## trigonal Pt3Se4Te2 (P3m1, #156), ultrathin sheet, 2 ML
PBE+D3(BJ) results
energy of cleavage: 0.83 J/m^2